First-principles data

zinc germanium arsenide (110) [I-42d] grown on AlInAs2 (112) [P-4m2] [zincblende (110)], lattice match 2; r2SCAN+rVV10 with HSE06 band edges (remark: not checked against measurements); valence band lineup (film measured from the substrate) 0.30 eV; conduction band lineup (film measured from the substrate) -0.08 eV
cadmium silicon arsenide (101) [I-42d] grown on silver gallium selenide (101) [I-42d], lattice match 2; HSE06 (remark: this method missed its lab check); valence band lineup (film measured from the substrate) 0.84 eV; conduction band lineup (film measured from the substrate) 0.90 eV
film of gallium phosphide (100) [F-43m] on SmSF (001) [P4/nmm]; r2SCAN+rVV10; ideal work of separation 1.05 J m⁻²; minimum distance across the interface d_min 2.57 Å; potential step due to the interface dipole 0.05 eV
cerium (001) bonded to boron phosphide (110) (zinc blende structure); r2SCAN+rVV10; interfacial distance 2.13 Å
W3Mo on amorphous ZrO2; r²SCAN (remark: a learned potential made the glass; this method failed a lab check: effective work function on HfO₂); WF_eff 4.039 eV
R-3c TeO3(10-11) on Pmc21 AlGaN2(010) [wurtzite (10-10)]; r2SCAN+rVV10 with HSE06 band edges; valence band lineup (film measured from the substrate) -1.19 eV; conduction band lineup (film measured from the substrate) -2.43 eV
Sc2Pt on aluminum nitride (10-10); r²SCAN; interfacial energy γ 1.23 J m⁻²
monolayer Bi2Se3 on Zn(0001); r2SCAN+rVV10 with HSE06 band edges (remark: this method failed a lab check: a barrier's change between two contacts, against spectra); Schottky barrier to the valence band 1.656 eV
film of Sr3Sn2O7 (100) [Cmcm] on zirconia (001) [P4_2/nmc]; r2SCAN+rVV10; ideal work of separation 1.01 J m⁻²; minimum distance across the interface d_min 2.05 Å; potential step due to the interface dipole -2.88 eV
zirconia with a crystalline HfRe metal gate, interfacial oxygen 7 nm⁻²; r²SCAN (remark: a learned potential made the glass); vacuum WF of the gate electrode with the dielectric removed 4.390 eV; W_sep (unrelaxed) 4.385 J m⁻²
alumina with a crystalline zinc metal gate; r²SCAN (remark: a learned potential made the glass); vacuum WF of the gate electrode with the dielectric removed 4.352 eV; W_sep (unrelaxed) 0.693 J m⁻²
zirconia with a largely disordered LuRe metal gate, interfacial oxygen 7 nm⁻²; r²SCAN (remark: a learned potential made the glass); vacuum WF of the gate electrode with the dielectric removed 3.410 eV
In0.375Al0.625As0.1875P0.8125/In0.5Al0.5P on GaAs(001); HSE06 + spin-orbit coupling; conduction band lineup (second layer measured from the first layer) 0.030 eV; valence band lineup (first layer measured from the second layer) 0.085 eV; calculated bandgap of the first layer 2.085 eV; calculated bandgap of the second layer 2.199 eV
Ta3Sc on amorphous Al2O3; r2SCAN with HSE06 band edges (remark: a learned potential made the glass; doubtful); Schottky barrier to the valence band 4.829 eV
Ni2In on InP(001); r²SCAN; interfacial energy γ 0.28 J m⁻²
rhodium (111) bonded to vanadium nitride (001) (rock salt structure); r2SCAN+rVV10; ideal work of separation 2.64 J m⁻²; work of adhesion (limited to the metal's work of cohesion) 2.64 J m⁻²; θc 91 °; interfacial distance 2.02 Å